Simulation summary

GGA-PBEsol predicts that hexagonal RaO (radium oxide) (P6$_3$/mmc, No. 194) (remark: doubtful) has a hole mass (harmonic mean over directions) of 1.074 m_e.
MGGAC gives orthorhombic BeGe$_2$N$_4$Zn (Aem2, No. 39) (remark: doubtful) a hole mass (harmonic mean over directions) of 1.033 m_e.
GGA-PBEsol predicts that triclinic CaO$_{10}$SrTi$_4$ (P1, No. 1) (remark: doubtful) has a hole mass (harmonic mean over directions) of 3.967 m_e.
GGA-PBEsol predicts that cubic Cl$_6$Fr$_2$Te (Fm$\bar{3}$m, No. 225) ((110)-plane biaxial strain: +0.8%) (remark: doubtful) has a hole mass (harmonic mean over directions) of 2.235 m_e.
GGA-PBEsol gives 15R-zinc monosulfide a hole mass (harmonic mean over directions) of 0.434 m_e. Experiment gives ZnS (wurtzite, P63mc) a hole mass of 0.6 m_e.
HSE06+D3 gives triclinic C$_4$H$_6$N$_4$O$_3$S$_2$ (P$\bar{1}$, No. 2) (under 2 GPa) (remark: doubtful) a hole mass (harmonic mean over directions) of 5.821 m_e.
r2SCAN+D3(BJ) predicts that orthorhombic CH$_3$Cl$_3$Sn (Pnma, No. 62) (remark: doubtful) has a hole mass (harmonic mean over directions) of 1.425 m_e.
r2SCAN+rVV10 gives monoclinic C$_5$FeO$_5$ (C2/c, No. 15) (under 4 GPa) (remark: doubtful) a hole mass (harmonic mean over directions) of 5.189 m_e.
HSE gives CsCN (Pmmn) (remark: doubtful) a hole mass (harmonic mean over directions) of 2.332 m_e.
GGA-PBEsol gives monoclinic BeCd$_3$S$_2$Te$_2$ (Pm, No. 6) ((001)-plane biaxial strain: -1.5%) a hole mass (harmonic mean over directions) of 0.222 m_e, an energy relative to the unstrained cell of 3.794 meV/atom and a mean in-plane stress, positive in tension of -1.423 GPa.
LAK predicts that monoclinic Cd$_5$HgS$_3$Te$_3$ (Cm, No. 8) has a hole mass (harmonic mean over directions) of 0.280 m_e.
r2SCAN+D3(BJ) predicts that rhombohedral MgSc$_2$S$_4$ (magnesium scandium sulfide) (R$\bar{3}$m, No. 166) has a hole mass (harmonic mean over directions) of 1.751 m_e.